Formula; Symmetry; System; Theory; Remark; Result; experiment
BiSbSeTe2; No. 160; neutral Te_i, 35-atom host supercell, chemical potentials taken from the elemental phases; PET-MAD-S 1.6+D3(BJ) (machine-learned potential); -; E_form 1.98 eV; -
ordered Al0.5In0.5N; No. 8; C_N (site 3 of 4), 1/16 substitution; GGA-PBEsol; -; ΔE_sub 3.74 eV; -
ScInN2; R-3m; neutral Sc-on-In antisite, 28-atom cell, from the pure elements; GGA-PBE; -; E_form -4.40 eV; -
rock salt europium(II) oxide; -; (110)-oriented surface, thickness t = 5.3 Å; GGA-PBEsol; -; WF 2.29 eV; EuO (Fm-3m): work function = 2 eV
AlInLi2S4; No. 82; -; GGA-PBEsol; -; "unit-cell edge length a 5.611 Å; lattice parameter c 10.64 Å"; -
bismuth(III) telluride (Bi2Te3); No. 166; 2D slab, 1-layer-thick film; HSE; -; calculated min. direct gap 1.824 eV; bulk Bi2Te3 (R-3m): smallest direct gap = 0.18 eV
K2CdZnBi2; P-6m2; (11-20) surface, 7.2 Å film; GGA-PBEsol; -; E_vac − E_VBM 3.78 eV; -
GaAlIn2O6; No. 6; -; GGA-PBE; doubtful; reciprocal of the direction-averaged inverse hole effective mass 1.970 m0; -
Zn2CaSb2; No. 164; (11-20)-oriented surface, thickness t = 8.8 Å; LDA (VWN); doubtful: it includes the strain energy of another functional's geometry; surface energy 0.62 J/m2; -
Na2CuTiS4; P-6m2; neutral Cu-on-S antisite (next to 3 Cu), 32-atom cell, from the pure elements; GGA-PBEsol; -; E_form 2.98 eV; -
GaIn4As2Sb3; No. 160; (11-20)-oriented surface, thickness t = 9.0 Å; LAK; -; E_vac − E_VBM 4.90 eV; -
ordered Sn0.2Si0.8C; No. 160; B_C (site 4 of 5), 1/15 substitution; GGA-PBEsol; -; ΔE_sub 1.59 eV; -